ScSiSe₃ in No. 148
functional: PET-MAD-S 1.6+D3(BJ) (machine-learned potential)
remark: without LO-TO splitting
highest optical phonon frequency at Γ: 547 1/cm

TiBi₂AlO₆ in No. 146
functional: MACE-MPA-0 (machine-learned potential)
remark: without LO-TO splitting
highest optical phonon frequency at Γ: 594 1/cm

MnB₂ in No. 191
functional: MACE-MPA-0 (machine-learned potential)
remark: not the ground state; without LO-TO splitting
highest optical phonon frequency at Γ: 869 1/cm

CdInSbS in R3m
functional: MACE-MPA-0 (machine-learned potential)
remark: without LO-TO splitting
highest optical phonon frequency at Γ: 255 1/cm

Ca2BiSbO6 in C2/m, on the lattice of Ba2BiSbO6
functional: DFT (PBEsol)
remark: without LO-TO splitting
highest optical phonon frequency at Γ: 566 1/cm

CdZnSnO₄ in No. 10
functional: MACE-MPA-0 (machine-learned potential)
remark: without LO-TO splitting
highest optical phonon frequency at Γ: 619 1/cm

ordered Hg₀.₅Cd₀.₅S₀.₅Te₀.₅ in No. 160, +2% biaxial strain in the (0001) plane, other dimensions held
functional: PET-OMat-S (machine-learned potential)
remark: without LO-TO splitting
highest optical phonon frequency at Γ: 232 1/cm

ordered Hf₁.₅Ti₀.₅CTe in No. 164
functional: SevenNet-l3i5 (machine-learned potential)
remark: without LO-TO splitting
highest optical phonon frequency at Γ: 581 1/cm

Ca3YPt4 in I4/mmm
functional: PET-OMAD-S (machine-learned potential)
remark: without LO-TO splitting
highest optical phonon frequency at Γ: 255 1/cm

Pt2CoAl4 in P4/mmm
functional: HSE06 hybrid DFT
remark: without LO-TO splitting
highest optical phonon frequency at Γ: 363 1/cm

Al₅N₃As₂ in No. 160
functional: PET-OMAD-S (machine-learned potential)
remark: without LO-TO splitting
highest optical phonon frequency at Γ: 765 1/cm

Au₃NbSeTe₃ in No. 160
functional: r2SCAN meta-GGA
remark: without LO-TO splitting
highest optical phonon frequency at Γ: 270 1/cm

MnFePt₃Ni₃ in No. 12
functional: DFT (PBEsol)
remark: without LO-TO splitting
highest optical phonon frequency at Γ: 272 1/cm

Ni2AgCuIn2 in P-6m2
functional: HSE06 hybrid DFT
remark: without LO-TO splitting
highest optical phonon frequency at Γ: 226 1/cm

ordered Ge₀.₈₇₅Si₀.₁₂₅ in No. 115, +2% uniaxial strain along [100], other dimensions held
functional: PET-OMAD-S (machine-learned potential)
remark: without LO-TO splitting
highest optical phonon frequency at Γ: 372 1/cm

Pd2NiSn in P4/mmm
functional: HSE06 hybrid DFT
remark: without LO-TO splitting
highest optical phonon frequency at Γ: 217 1/cm

CrFe2Ni5 in I4/mmm
functional: SevenNet-0 (machine-learned potential)
remark: without LO-TO splitting
highest optical phonon frequency at Γ: 289 1/cm

La₄AsTe₃ in No. 65
functional: PET-MAD-S 1.6 (machine-learned potential)
remark: without LO-TO splitting
highest optical phonon frequency at Γ: 157 1/cm

ordered In₀.₅Al₁.₅O₃ in No. 12
functional: DFT (PBEsol)
remark: without LO-TO splitting
highest optical phonon frequency at Γ: 853 1/cm

GePbC in No. 109
functional: DFT-LDA
remark: without LO-TO splitting
highest optical phonon frequency at Γ: 616 1/cm

Ba₄Se₃ in No. 166
functional: r2SCAN meta-GGA
remark: without LO-TO splitting
highest optical phonon frequency at Γ: 139 1/cm

MoNi3Cu4 in P-4m2
functional: PET-OMat-S (machine-learned potential)
remark: without LO-TO splitting
highest optical phonon frequency at Γ: 265 1/cm

BaCu₂P₂ in No. 129
functional: PET-OMat-S (machine-learned potential)
remark: without LO-TO splitting
highest optical phonon frequency at Γ: 269 1/cm

Hf₅Ga₄ in No. 193
functional: DFT (PBEsol)
remark: without LO-TO splitting
highest optical phonon frequency at Γ: 237 1/cm

CsTlCd₂Sb₂ in No. 164
functional: r2SCAN meta-GGA
remark: doubtful: it relaxed to a cell whose proportions differ from the given one's by over 8%; without LO-TO splitting
highest optical phonon frequency at Γ: 158 1/cm

TaPt in No. 51
functional: optB88-vdW
remark: without LO-TO splitting
highest optical phonon frequency at Γ: 173 1/cm

Sr₃Ta₂HfO₉ in No. 164
functional: DFT (PBEsol)
remark: without LO-TO splitting
highest optical phonon frequency at Γ: 788 1/cm

RbAlBiH in No. 160
functional: PET-OMAD-S (machine-learned potential)
remark: without LO-TO splitting
highest optical phonon frequency at Γ: 1540 1/cm

MgZrPdCd in F-43m
functional: r2SCAN meta-GGA
remark: without LO-TO splitting
highest optical phonon frequency at Γ: 241 1/cm

V2Ru in P-3m1
functional: DFT (PBEsol)
remark: without LO-TO splitting
highest optical phonon frequency at Γ: 288 1/cm

W₄Ru₃Al in No. 47
functional: MACE-MPA-0 (machine-learned potential)
remark: without LO-TO splitting
highest optical phonon frequency at Γ: 287 1/cm

CrIr5 in P-62m
functional: PET-OMat-S (machine-learned potential)
remark: without LO-TO splitting
highest optical phonon frequency at Γ: 231 1/cm